## NbSn<sub>2</sub>(010) surface (space group Fddd), 9.9 Å film
PBE results
WF: 3.91 eV

## NiW, thin film exposing the (110) face, about 9 Å thick, with Mn for the outermost W
r²SCAN results
WF: 4.34 eV

## PdNiSi<sub>2</sub>(010) surface (space group Pmn2<sub>1</sub>), 16.1 Å film
PBE results
WF: 4.70 eV

## TiCoSi(100) surface (space group Pnma), 6.1 Å film
PBE results
WF: 4.61 eV

## TiCuAl<sub>3</sub>(11-20) surface (space group P3m1), 8.3 Å film
PBE results
WF: 3.92 eV

## WO<sub>2</sub>, P dopant on an O site (PO) in a sheet, 4.17% P
PBEsol results
remark: doubtful
WF: 6.50 eV

## CaNi<sub>2</sub>P<sub>2</sub>(100) surface (space group I4/mmm), 7.7 Å film
PBEsol results
WF: 3.94 eV

## InBi(11-20) surface (space group P6<sub>3</sub>/mmc), 6.5 Å film
LDA results
WF: 4.47 eV

## PtPdGeSi (space group Pmn21), (100) surface, 5.4 Å film
LDA results
WF: 4.89 eV

## NiS (space group P42/mmc), (101) surface, 14.2 Å film
PBEsol results
WF: 5.46 eV

## W<sub>3</sub>MoSi<sub>8</sub>(010) surface (space group Cmmm), 7.9 Å film
vdW-DF-cx results
WF: 4.45 eV

## Heusler MnNi<sub>2</sub>Ge(110) surface (space group Fm-3m), 4.1 Å film
PBE results
WF: 4.28 eV